Computed values

When gaseous Rh(dmae)2 (name: bis(2-dimethylaminoethoxo)rhodium) is calculated with G0W0@ωB97X-D3(BJ)//ωB97X-D3(BJ) (remark: not checked against measurements), the ionisation energy of occupied level 19, counted from the highest, degenerate levels grouped is 13.5 eV, the ionisation energy of occupied level 20, counted from the highest, degenerate levels grouped is 14.1 eV, the ionisation energy of occupied level 21, counted from the highest, degenerate levels grouped is 14.3 eV, the ionisation energy of occupied level 22, counted from the highest, degenerate levels grouped is 14.4 eV, the ionisation energy of occupied level 23, counted from the highest, degenerate levels grouped is 14.9 eV and the ionisation energy of occupied level 24, counted from the highest, degenerate levels grouped is 15.8 eV. When a surface F atom (bonded to Hf; 1.7 Å below the adsorbate-free surface's top heavy atom) beside intact adsorbed PH3 on non-crystalline HfO₂ carrying 6.7 fluorine atoms per nm² of surface (coverage 0.84 per nm²) is calculated with r²SCAN+rVV10 (remark: one small patch, and a learned potential made the glass; the surface is metastable, as it has a lower form; a bond of the surface opens), the fluorine–hafnium bond length is 1.96 angstrom. We ran DD-PBE0 on HSE06 geometries on Zr-site Y in ordered Hf₀.₅Zr₀.₅O₂ (space group Pc) (polar orthorhombic phase, Hf and Zr in alternate (001) planes, charge +1, spin 1, about C1 symmetry, nucleus: Zr with 7 O at 2.08 to 2.19 Å, 2.13 Å from the atom with the most spin) (remark: a lower, rearranged state exists; the isotropic part lacks core polarization) and found that its Zr-91 spin-dipolar hyperfine constant A_dip (A∥ = A_iso + 2A_dip) is -0.34 MHz. When Si-site P next to a H interstitial defect in alpha-quartz silicon dioxide (space group P3₂21) (net spin 1 μB at charge -1 and 0 μB at charge -2, in a metastable form at charge -2) is calculated with HISS (remark: one charge is never the lowest (negative U); a lower electronic state was found; the pair isn't bound at some charges; one vibration describes it poorly; such barriers missed their lab check, and real ones can be far lower), the classical barrier for electron capture at charge state -1 (configuration-coordinate diagram) is 0.52 eV and the Marcus activation energy for electron capture by the defect in charge state -1 is 0.38 eV. When perovskite SrTiO3 with 4 Ba for Sr in 8 formula units (one quasi-random cell, (111) film at -2% biaxial strain, space group Cc, pseudocubic axes a ≤ b ≤ c) is calculated with r²SCAN+rVV10 (remark: not checked against measurements; functionals disagree on whether it's polar; for one orientation of the dopants; omits the quantum motion that keeps real SrTiO3 non-polar; includes local shifts around the defects), the average polar shift of Ti in the a direction is 0.051 angstrom, the avg. Ti polar shift ∥ b is 0.051 angstrom and the average polar displacement of Ti along c is 0.052 angstrom. When Ga-site Ca next to Ga-site Mg in wurtzite gallium(III) nitride (space group P6₃mc) (charge 0, spin 1, about C1 symmetry, nucleus: Ga with 4 N at 1.92 to 1.96 Å, 4.02 Å from the atom with the most spin) is calculated with HSE06, the e²qQ/h for ⁶⁹Ga is 20.8 MHz, the ηQ is 0.35, the N↑ − N↓ in the atom's Voronoi cell is -0.008 electrons, the PAW-sphere s spin population of the atom is -0.006 electrons, the local p-channel spin population (PAW-sphere projection) is -0.011 electrons and the integrated d spin density inside the atomic PAW sphere is 0.008 electrons. When Y on Rh's site at the 1/2⟨110⟩ edge dislocation in Rh (space group Fm-3m) (Burgers vector 1/2⟨110⟩, line along ⟨112⟩, glide plane (111), one defect per 9.3 Å of line) is calculated with PBEsol (remark: the same calculation in r2SCAN missed its lab check in other metals), the segregation energy to the dislocation, sign chosen so that positive means attraction is 1.26 eV. We ran HSE06 on r²SCAN geometries on a Zn atom (bonded to 4 O; 1.64 Å from the defect) at an O vacancy (charge +2; the missing O was bonded to 1 In and 3 Zn; nearest metals Zn at 1.6 Å, Zn at 2.2 Å, Zn at 2.2 Å, In at 3.2 Å and In at 3.3 Å) in a-InZnO (In:Zn = 1:2) (remark: such values missed their lab check; a learned potential made the glass; includes a lasting rearrangement of the glass) and found that its electric quadrupole interaction constant C_Q(⁶⁷Zn) is 23.7 MHz. When a Ga atom (bonded to 4 O; to 5 O without the defect; 2.86 Å from the defect) at an O vacancy with one H 3.9 Å away (charge -1; as H on metal; the missing O was bonded to 2 Ga and 2 Zn; the metals nearest to the vacant site are Ga at 1.4 Å, Ga at 1.7 Å, Ga at 2.1 Å, Ga at 3.0 Å and Ga at 3.6 Å) in a-GaZnO (Ga:Zn = 5:1) is calculated with HSE06 on r²SCAN geometries (remark: such values missed their lab check; a learned potential made the glass; metals trap two of the electrons), the nuclear quadrupole coupling constant C_Q of ⁷¹Ga is 21.5 MHz. When aqueous [TaO(C6H5O3)(OH)3]⁻ (octahedral, singlet, ligand bound by 1 carbonyl O and 1 phenolic O; ligand, in any protonation state: maltolate) is calculated with ωB97M-V/SMD//B3LYP-D4 with 12 explicit outer waters, the net IAO charge on the outer-sphere waters is -0.37 e. We ran r²SCAN+rVV10 on a 5-atom Bi cluster on bare TaC(100) (lowest heaped or upright form) and found that its shortest intracluster Bi–Bi distance is 3.15 angstrom, its min. distance to a surface carbon atom is 2.66 angstrom, its net Bader charge of the cluster is -0.18 e, its cluster net spin magnetic moment from Hirshfeld analysis is 0.0 μB and its energy to detach the cluster from the support with its shape held frozen (positive if bound) is 6.23 eV. When the reaction Ru(hfac)2(CO)2* → Ru(hfac)2(CO)* + CO* on Ru(0001) precovered with 0.6 hfac per nm² (1.59 nm² cell, hfac: hexafluoroacetylacetonate) is calculated with harmonic transition-state theory on optB88-vdW//rev-vdW-DF2 (remark: the same calculation in rev-vdW-DF2 missed its lab check on clean surfaces' barriers; an adsorbed state may be short-lived; may be too fast, as any rise to the separated fragments isn't counted), the log10 of the rate constant of the forward reaction in s⁻¹ at 200 °C is 10.6, the log10 of the rate constant of the forward reaction in s⁻¹ at 300 °C is 11.2 and the log10 of the rate constant of the forward reaction in s⁻¹ at 400 °C is 11.6. When hydrogen diffusion along the Σ=13 (510)[001] symmetric tilt boundary of body-centred cubic Mo is calculated with RPBE (remark: the same calculation in r2SCAN missed its lab check), the relative stability of substitutional H (energy above the lowest-energy H state there) is 1.22 eV and the relative energy of interstitial H, referenced to the most stable H state there is 0.00 eV. When Se on O's site in beta-Ga2O3 (space group C2/m) (on the O site with 3 Ga neighbours at a mean 1.91 Å, net spin 0 μB at charge +2 and 1 μB at charge +1) is calculated with HISS + one-dimensional multiphonon theory with HSE06 coupling (remark: a lower electronic state was found; one charge is never the lowest (negative U); one vibration describes it poorly; from an extrapolated curve; other routes probably dominate; such values missed their lab check badly, and real capture can be far faster), the direct nonradiative multiphonon electron capture cross section at T = 300 K, initial charge state +2 is 5.8e-15 cm². We ran rev-vdW-DF2 on MoO₂Cl₂(ads) → MoO₂Cl(ads) + Cl(ads) on MoSi₂(112) (tetragonal, Si termination, H precoverage 7.3 nm⁻²) (1.24 nm² cell) (remark: the surface itself rearranges; the layer rearranges into a higher form than its reference, and a lower one may exist) and found that its zero-point vibrational energy correction to the forward reaction barrier is -0.01 eV. We ran ωB97X-D3(BJ) on the gas-phase insertion ScCp2Cl + SiF2 → Sc(SiClF2)Cp2 and found that its Sc–Cl interatomic distance for the bond that reacts in the first reactant is 2.37 angstrom, its Sc-Cl Mayer BO (reacting bond, reactant 1) is 1.00 and its Hirshfeld atomic charge on scandium in reactant 1 is 0.44 e.